Computed values

- SbSeO (space group I4/mmm): PBEsol (remark: without LO-TO splitting) top zone-centre optical mode 375 cm-1
- LiSeSbS (space group Pm), in the LiSeAsS lattice: PBEsol (remark: without LO-TO splitting) top zone-centre optical mode 331 cm-1
- Cu2ZnI4 (space group I-42m): r2SCAN (remark: without LO-TO splitting) top zone-centre optical mode 171 cm-1
- C6Br4O6Ru2 (space group C2/m), at 2 gigapascals: HSE06+D3(BJ) (remark: without LO-TO splitting) top zone-centre optical mode 2249 cm-1
- Co2NiGe2 (space group R3m), -0.8% uniaxial strain along [11-20]: SevenNet-l3i5 (machine-learned potential) (remark: without LO-TO splitting) top zone-centre optical mode 267 cm-1
- Co4GeSi (space group P4/mmm), in the Pt4GeSi lattice: MACE-MPA-0 (machine-learned potential) (remark: without LO-TO splitting) top zone-centre optical mode 243 cm-1
- TiZrC (space group P3m1): PBEsol (remark: without LO-TO splitting) top zone-centre optical mode 595 cm-1
- TiCrRu5Ir (space group Amm2), at 16 gigapascals: PBEsol (remark: without LO-TO splitting) top zone-centre optical mode 278 cm-1
- Zr2CuGe (space group P4/mmm), on the lattice of Ti2CuGe: HSEsol (remark: without LO-TO splitting) top zone-centre optical mode 336 cm-1
- Ba4PbO5 (space group I4), under biaxial strain of +3% in the (001) plane: PBEsol (remark: without LO-TO splitting) top zone-centre optical mode 362 cm-1
- GeSiC (space group P3m1), uniaxial strain ∥ [0001]: -2%: r2SCAN (remark: without LO-TO splitting) top zone-centre optical mode 765 cm-1
- Sr2RuN2 (space group I4/mmm): MACE-MPA-0 (machine-learned potential) (remark: without LO-TO splitting) top zone-centre optical mode 764 cm-1